Mg2Cd5Se2Te5 [Cm], Se_{Cd}^0 (site 4 of 5), relative to the pure elements, supercell of 42 atoms / SCAN+rVV10 (remark: doubtful: it includes the strain energy of another functional's geometry) / defect formation energy: 2.18 eV
NaSr2Ta3O9 [P-3m1], Na_{Ta}^0 (site 2 of 2), relative to the pure elements, supercell of 30 atoms / SevenNet-0 (machine-learned potential) / defect formation energy: 0.16 eV
Hf4AlGe7 [C2], V_{Hf}^0 (next to 2 Al and 8 Ge), relative to the pure elements, supercell of 48 atoms / r2SCAN+SOC (remark: doubtful: it includes the strain energy of another functional's geometry) / defect formation energy: 2.72 eV
GaBNP [P3m1], Ga_{i}^0, relative to the pure elements, supercell of 36 atoms / DFT (LDA) (remark: doubtful: it includes the strain energy of another functional's geometry) / defect formation energy: 6.74 eV
BeZn3S2Se2 [Cmm2], V_{Zn}^0 (site 2 of 2), relative to the pure elements, supercell of 32 atoms / DFT (LDA) (remark: doubtful: it includes the strain energy of another functional's geometry) / defect formation energy: 3.76 eV
PdTe2 (palladium ditelluride) [Pnma], V_{Pd}^0, Te-rich environment, 24 atoms per supercell / SG4 (remark: doubtful: it includes the strain energy of another functional's geometry) / defect formation energy: 0.77 eV
KVCl6 [F-43m], v_{K}^0, relative to the pure elements, supercell of 32 atoms / DFT-PBEsol / defect formation energy: 4.84 eV
LaRhGa3 [I4mm], Ga_{Rh}^0, relative to the pure elements, supercell of 25 atoms / DFT-PBEsol / defect formation energy: 0.27 eV
LiAgPb2Cl6 [R3], Ag_{Pb}^0 (site 1 of 2), relative to the pure elements, supercell of 40 atoms / DFT-PBEsol / defect formation energy: 2.74 eV
MgLa2Au3Ga4 [P-4m2], V_{La}^0, relative to the pure elements, supercell of 30 atoms / DFT-PBEsol / defect formation energy: 4.08 eV
CaAuBi [Cmc2_1], V_{Au}^0, relative to the pure elements, supercell of 24 atoms / r2SCAN+D3(BJ)-ATM (remark: doubtful: it includes the strain energy of another functional's geometry) / defect formation energy: 0.44 eV
Sc4Ru3Pd [P4/mmm], V_{Ru}^0 (site 1 of 3), relative to the pure elements, supercell of 32 atoms / DFT-PBEsol / defect formation energy: 1.72 eV
MnAu2Al [P6_3/mmc], Au_{Al}^0, relative to the pure elements, supercell of 32 atoms / DFT-r2SCAN (remark: doubtful) / defect formation energy: 1.06 eV
Ta3WTi2C6 [P-1], V_{Ta}^0 (site 2 of 2), relative to the pure elements, supercell of 24 atoms / DFT-PBEsol / defect formation energy: 4.87 eV
LuF3 (lutetium trifluoride) [Pm-3m], Li_{i}^0, Lu-rich environment, 32 atoms per supercell / DFT-r2SCAN / defect formation energy: 0.79 eV
SrPdIn [P31m], neutral In vacancy, 27-atom cell, from the pure elements / DFT-PBEsol / defect formation energy: 1.44 eV
AuCu14Zn [Amm2], neutral Cu vacancy (site 1 of 7), 48-atom cell, from the pure elements / r2SCAN+SOC (remark: doubtful: it includes the strain energy of another functional's geometry) / defect formation energy: 1.22 eV
MgCd5HgTe7 [P1], Mg_{Cd}^0 (site 2 of 5), relative to the pure elements, supercell of 28 atoms / DFT-HSE06 / defect formation energy: -0.87 eV
SnSi4C3Ge2 [P3m1], Si_{C}^0 (next to 3 Si and 1 Sn), relative to the pure elements, supercell of 30 atoms / DFT-r2SCAN / defect formation energy: -1.00 eV
Rb4IrO4 [I4/m], neutral O vacancy, 36-atom cell, from the pure elements / DFT-r2SCAN (remark: not the ground state; doubtful) / defect formation energy: 3.99 eV
Ca4SmB3O10 [Cm], V_{O}^0 (site 6 of 6), relative to the pure elements, supercell of 36 atoms / MACE-MPA-0 (machine-learned potential) / defect formation energy: 6.51 eV
InGaAl4As6 [Cm], V_{As}^0 (site 2 of 6), relative to the pure elements, supercell of 36 atoms / r2SCAN+D3(BJ)-ATM / defect formation energy: 3.86 eV
Nb14WZn [P4/mmm], W_{Nb}^0 (site 1 of 5), relative to the pure elements, supercell of 32 atoms / MACE-MPA-0 (machine-learned potential) / defect formation energy: -0.15 eV
Ti5Co [P6_3/mmc], V_{Co}^0, Ti-rich environment, 36 atoms per supercell / DFT-HSE06 (remark: doubtful: it includes the strain energy of another functional's geometry) / defect formation energy: 1.31 eV